First-principles data

the gas-phase dissociative ionization e⁻ + HfCpF2 → HfCpF⁺ + F + 2 e⁻ | ωB97M-V//ωB97X-D3(BJ) (remark: not checked against measurements) | thermochemical threshold energy at 0 K: 13.22 eV
DEA reaction of an isolated La(NH2) molecule yielding La⁻ and neutral NH2 | ωB97M-V//ωB97X-D3(BJ) (remark: not checked against measurements; an atom's spin-orbit lowering may be too small) | thermochemical threshold energy at 0 K: 3.85 eV
gas-phase dissociative ionization e⁻ + InMe(NH2) → InMe⁺ + NH2 + 2 e⁻ | PBE0-D3(BJ)//ωB97X-D3(BJ) (remark: not checked against measurements) | thermochemical threshold energy at 0 K: 8.91 eV
the gas-phase ion-pair formation e⁻ + SiPh(OMe) → SiPh⁺ + OCH3⁻ + e⁻ | CCSD(T)//ωB97X-D3(BJ) (remark: not checked against measurements) | thermochemical threshold energy at 0 K: 9.79 eV
loss of O⁻ from HCOOH on gas-phase electron attachment to leave neutral HOCH, parent molecule: formic acid | r2SCAN-D4//ωB97X-D3(BJ) (remark: not checked against measurements) | thermochemical threshold energy at 0 K: 6.28 eV
gas-phase dissociative electron attachment e⁻ + GeMe(vinyl) → GeMe + C2H3⁻ | CCSD(T)//ωB97X-D3(BJ) (remark: not checked against measurements) | thermochemical threshold energy at 0 K: 2.54 eV
gas-phase dissociative electron attachment e⁻ + iPrCpH → iPrCp⁻ + H, parent molecule: 1-isopropylcyclopentadiene | PBE0-D3(BJ)//ωB97X-D3(BJ) (remark: not checked against measurements) | thermochemical threshold energy at 0 K: 1.62 eV
gas-phase electron–S(O)H collision process yielding the SH⁺ fragment ion, a neutral O atom and 2 free electrons | PBE0-D3(BJ)//ωB97X-D3(BJ) (remark: not checked against measurements) | thermochemical threshold energy at 0 K: 14.60 eV
reaction AgCl(PH3)(g) + e⁻ → AgCl⁺(g) + PH3(g) + 2e⁻ | B2GP-PLYP-D3(BJ)//ωB97X-D3(BJ) (remark: not checked against measurements) | thermochemical threshold energy at 0 K: 11.29 eV
gas-phase dissociative ionization e⁻ + Nb(NtBu)(OH) → Nb(OH)⁺ + NtBu + 2 e⁻ | r2SCAN-D4//ωB97X-D3(BJ) (remark: not checked against measurements; a ground state's spin is unsure) | thermochemical threshold energy at 0 K: 11.83 eV
dissociative electron attachment to gas-phase Ga(O)H yielding GaO⁻ + H | PBE0-D3(BJ)//ωB97X-D3(BJ) (remark: not checked against measurements) | thermochemical threshold energy at 0 K: 0.45 eV
the gas-phase dissociative ionization e⁻ + Sn(NHMe)4 → Sn(NHMe)3 + NHMe⁺ (rearranged) + 2 e⁻ | PBE0-D3(BJ)//ωB97X-D3(BJ) (remark: not checked against measurements) | thermochemical threshold energy at 0 K: 8.61 eV
the gas-phase dissociative ionization e⁻ + SnMe(OH) → Sn(OH)⁺ + CH3 + 2 e⁻ | PBE0-D3(BJ)//ωB97X-D3(BJ) (remark: not checked against measurements) | thermochemical threshold energy at 0 K: 9.15 eV
gas-phase dissociative ionization e⁻ + LaCl3(SMe2) → LaCl3 + Me2S⁺ + 2 e⁻ | r2SCAN-D4//ωB97X-D3(BJ) (remark: not checked against measurements) | thermochemical threshold energy at 0 K: 9.44 eV
dissociative electron capture by gaseous B(SH)3 to form the B(SH)2⁻ anion and neutral SH | B2GP-PLYP-D3(BJ)//ωB97X-D3(BJ) (remark: not checked against measurements) | thermochemical threshold energy at 0 K: 3.20 eV
dissociative electron ionisation of isolated BH(PH3) (products: BH, PH3⁺, 2 e⁻) | r2SCAN-D4//ωB97X-D3(BJ) (remark: not checked against measurements) | thermochemical threshold energy at 0 K: 11.28 eV
gas-phase electron-impact dissociative ionization SiCl(NH2)3 + e⁻ → Cl⁺ + Si(NH2)3 + 2e⁻ | PBE0-D3(BJ)//ωB97X-D3(BJ) (remark: not checked against measurements) | thermochemical threshold energy at 0 K: 17.97 eV
gas-phase ion-pair dissociation e⁻ + CuO2 → CuO⁺ + O⁻ + e⁻ | B2GP-PLYP-D3(BJ)//ωB97X-D3(BJ) (remark: not checked against measurements; the double hybrid and the other functionals disagree; a ground state's spin is unsure) | thermochemical threshold energy at 0 K: 9.70 eV
the gas-phase dissociative ionization e⁻ + TaF(NH2) → TaF⁺ + NH2 + 2 e⁻ | r2SCAN-D4//ωB97X-D3(BJ) (remark: not checked against measurements; a ground state's spin is unsure) | thermochemical threshold energy at 0 K: 12.07 eV
gas-phase dissociative electron attachment e⁻ + Si(CH2Ph)F3 → Si(CH2Ph)F2 + F⁻ | PBE0-D3(BJ)//ωB97X-D3(BJ) (remark: not checked against measurements) | thermochemical threshold energy at 0 K: 3.51 eV
dissociative electron attachment to gas-phase CH2SH yielding HSCH⁻ + H, parent molecule: sulfanylmethyl radical | ωB97M-V//ωB97X-D3(BJ) (remark: not checked against measurements) | thermochemical threshold energy at 0 K: 3.34 eV
dissociative electron attachment to gas-phase B2(OH)4 yielding HOB(OH)B(O)OH⁻ + H, parent molecule: tetrahydroxydiboron | B2GP-PLYP-D3(BJ)//ωB97X-D3(BJ) (remark: not checked against measurements) | thermochemical threshold energy at 0 K: 1.53 eV
the gas-phase dissociative electron attachment e⁻ + WO2H2 → WO2H⁻ + H | B2GP-PLYP-D3(BJ)//ωB97X-D3(BJ) (remark: not checked against measurements; a ground state's spin is unsure) | thermochemical threshold energy at 0 K: 1.47 eV
dissociative electron ionisation of isolated SiCl(NCO) (products: SiCl, NCO⁺, 2 e⁻) | r2SCAN-D4//ωB97X-D3(BJ) (remark: not checked against measurements) | thermochemical threshold energy at 0 K: 16.35 eV